Calculated properties

[r²SCAN] AmCe4O10 in I4/mmm: V/N = 13.3 Å³ per atom
[HSE06] TiMg14CaO16 in P4/mmm: size of the largest magnetic moment inside any titanium atomic sphere = 1.31 μB
[r2SCAN+rVV10] GaLa3O in Pm-3m: electron occupation of the 5d subshell per lanthanum atom = 2.0, lanthanum 5d band centre (filled states only, Fermi level at zero) = -1.87 eV, electron occupation of the 4f subshell per lanthanum atom = 0.2, lanthanum 4f band centre (filled states only, Fermi level at zero) = -2.33 eV, electron occupation of the 4s subshell per gallium atom = 1.2, gallium 4s band centre (filled states only, Fermi level at zero) = -5.81 eV
[r2SCAN+rVV10] TiTaTe4 in P2/m: Fermi-level DOS including spin-orbit effects = 0.56 per eV per atom
[r2SCAN shifted to the HSE06 gap] SrSiTeO6 in P312: zero-frequency electronic refractive index = 1.76, optical dielectric constant = 3.10, refractive index n (λ = 589 nm) = 1.78, long-wavelength refractive-index anisotropy = 0.058, birefringence value (Δn) at λ = 589 nm = 0.063, Abbe number = 53
[r²SCAN] Zn2Ir7La3 in R-3m: elastic tensor component C11 = 291 GPa, elastic tensor component C12 = 142 GPa, elastic tensor component C13 = 118 GPa, elastic tensor component C33 = 305 GPa, elastic tensor component C44 = 53.5 GPa, elastic tensor component C14 = 11.1 GPa
[r²SCAN] ScRh3Si2 in Imma: imaginary part of the dielectric constant due to interband transitions at 0.5 eV = 44, imaginary part of the dielectric constant due to interband transitions at 0.75 eV = 48, imaginary part of the dielectric constant due to interband transitions at 1 eV = 32, imaginary part of the dielectric constant due to interband transitions at 1.25 eV = 27, imaginary part of the dielectric constant due to interband transitions at 1.5 eV = 25, imaginary part of the dielectric constant due to interband transitions at 2 eV = 23
[r2SCAN shifted to the HSE06 gap] ordered K0.5Na1.5CuP in Pm: zero-frequency electronic refractive index = 2.69, optical dielectric constant = 7.25, refractive index n (λ = 589 nm) = 3.77, long-wavelength refractive-index anisotropy = 0.694, birefringence value (Δn) at λ = 589 nm = 2.443, direct absorption edge (α = 1 μm⁻¹) = 1.83 eV
[r2SCAN+rVV10] Bi2Sc2Ca2S in I4/mmm: E_f = -1.24 eV per atom
[r2SCAN+rVV10] Ba4GeAs4 in P-43n: energy separation between the two highest valence bands = 0.00 eV
[r²SCAN] K2CsSbF6 in R3: basal-plane hole effective mass = 24 m_0, effective mass of holes in the c direction = 12 m_0
[r²SCAN] CaKH3 in Pnma: me* = 0.60 m_0
[r2SCAN+rVV10] CaRb3Cs3Cl8 in R-3m: E_above_hull = 40 meV atom⁻¹, cohesive energy (E_coh) = 3.56 eV per atom, density ρ = 2.77 g/cc
[r2SCAN+rVV10] ordered SnSe0.5S0.5 in P21/m: ⟨V_Bader⟩(Sn) = 23.5 Å^3, ⟨V_Bader⟩(Se) = 29.7 Å^3, ⟨V_Bader⟩(S) = 26.9 Å^3
[r²SCAN] ZrTb3Na3S8 in R-3m (remark: 4f levels left out): E_above_hull = 0.0 meV atom⁻¹, density ρ = 4.15 g/cc
[r2SCAN shifted to the HSE06 gap] NaCuSO4F in C2/c: index of refraction at 8° to the a-axis for a wavelength of 589 nm = 1.56, refractive index n along [010] at λ = 589 nm = 1.67, RI at 589 nm (close to the ab-plane normal) = 1.68
[r2SCAN+rVV10] Bi2PdSr in P4/nmm: imaginary part of the dielectric constant due to interband transitions at 3 eV = 7.3, imaginary part of the dielectric constant due to interband transitions at 5 eV = 6.7
[r2SCAN+rVV10] Pb4BaCl10 in R-3m: E_f = -1.74 eV per atom
[r²SCAN] LuKGe2O6 in C2/c: nearest-neighbour Ge–O distance = 1.72 Å, nearest-neighbour Lu–O distance = 2.14 Å, nearest-neighbour K–O distance = 2.72 Å
[r²SCAN] Al8Y3Sr in R3m: mean atoms-in-molecules (AIM) charge on Sr = 1.14 e, mean atoms-in-molecules (AIM) charge on Y = 1.40 e, mean atoms-in-molecules (AIM) charge on Al = -0.67 e
[r2SCAN+rVV10] C12H10N4O6 in C2/c: electron occupation of the 2p subshell per carbon atom = 2.7, barycentre of the filled part of the C 2p band referenced to the valence band edge Ev = -5.11 eV, electron occupation of the 1s subshell per hydrogen atom = 0.7, barycentre of the filled part of the H 1s band referenced to the valence band edge Ev = -5.27 eV, electron occupation of the 2p subshell per oxygen atom = 4.4, barycentre of the filled part of the O 2p band referenced to the valence band edge Ev = -3.48 eV
[r2SCAN+rVV10] HfBiTe in R-3m: unscreened Drude plasma energy = 4.13 eV, minimum unscreened plasma energy over polarizations = 1.89 eV, lowest plasmon energy ħω_pl = 17.01 eV, −Re(ε)/Im(ε) at a wavelength of 633 nm = 0.13, αs (opaque sample) = 47 %, visible light transmission (VLT) through a 10 nm film = 35 %
[HSE06] TiTe in P63/mmc: calculated electronic band gap = 0.00 eV
[r2SCAN+U shifted to the HSE06 gap] CaMo3(BO3)4 in C2: zero-frequency electronic refractive index = 2.00, optical dielectric constant = 4.01, refractive index n (λ = 589 nm) = 1.92, long-wavelength refractive-index anisotropy = 0.101, birefringence value (Δn) at λ = 589 nm = 0.181, direct absorption edge (α = 1 μm⁻¹) = 1.03 eV
[r²SCAN] AlN in R3m: energy separation between the two highest valence bands = 0.00 eV
[r²SCAN] delta-NiIn in Pm-3m: nearest-neighbour Ni–In distance = 2.70 Å
[r2SCAN+rVV10] C13H12N2O2 in Cc: electron occupation of the 2p subshell per carbon atom = 2.7, barycentre of the filled part of the C 2p band referenced to the valence band edge Ev = -5.19 eV, electron occupation of the 1s subshell per hydrogen atom = 0.7, barycentre of the filled part of the H 1s band referenced to the valence band edge Ev = -5.96 eV, electron occupation of the 2p subshell per oxygen atom = 4.6, barycentre of the filled part of the O 2p band referenced to the valence band edge Ev = -4.21 eV
[r2SCAN+rVV10 shifted to the HSE06 gap] K2Se3 in Cmc21: zero-frequency electronic refractive index = 2.41, optical dielectric constant = 5.80, refractive index n (λ = 589 nm) = 2.75, long-wavelength refractive-index anisotropy = 0.803, birefringence value (Δn) at λ = 589 nm = 1.283, direct absorption edge (α = 1 μm⁻¹) = 1.63 eV
[r²SCAN] YPd3Al9 in R32: electron occupation of the 4d subshell per yttrium atom = 2.4, yttrium 4d band centre (filled states only, Fermi level at zero) = -2.27 eV, electron occupation of the 4d subshell per palladium atom = 9.3, palladium 4d band centre (filled states only, Fermi level at zero) = -4.64 eV, electron occupation of the 3p subshell per aluminum atom = 2.1, aluminum 3p band centre (filled states only, Fermi level at zero) = -3.54 eV
[r²SCAN] Tc3FeO12 in R3c: mean atoms-in-molecules (AIM) charge on Fe = 1.99 e, mean atoms-in-molecules (AIM) charge on Tc = 2.62 e, mean atoms-in-molecules (AIM) charge on O = -0.82 e
[r2SCAN+rVV10] BiHg2K2 in Immm: optical reflectivity R at 450 nm = 48 %, optical reflectivity R at 550 nm = 55 %, optical reflectivity R at 633 nm = 50 %, optical reflectivity R at 650 nm = 48 %
[HSE06] Pu2K3Cl8 in Cmmm: calculated electronic band gap = 0.00 eV